TlGaO2(0 1 0) slab (#46), 12.0 Å thick film / HISS / calculated bandgap 3.39 eV
BaAg2SnSe3Te (#1) / HSE / calculated bandgap 0.63 eV
TaNb3Ir8 (#1) / r²SCAN / calculated bandgap 0.00 eV
scandium chromite(0 0 1) slab (#62), 10.0 Å thick film / HISS (remark: not the ground state) / calculated bandgap 4.60 eV
Na2LiBiO4 (#69) / HSE / calculated bandgap 2.41 eV
NbNi2Al5(1 0 0) slab (#139), 7.9 Å thick film / EV93 / calculated bandgap 0.00 eV
Rb2SnBr5Cl (#107) / GW (G0W0@PBEsol) / calculated bandgap 3.37 eV
Sc3Zn2Ga(1 1 0) slab (#123), 7.0 Å thick film / HSE / calculated bandgap 0.00 eV
AgCu8 (#148) / r2SCAN+D4 / calculated bandgap 0.00 eV
SrMgAu5(1 0 0) slab (#119), 3.6 Å thick film / HSE / calculated bandgap 0.00 eV
YPd2Zn4 (P42/mnm), (100) surface, 7.3 Å film / r²SCAN / calculated bandgap 0.00 eV
NbMoN (P3m1) / HSE / calculated bandgap 0.00 eV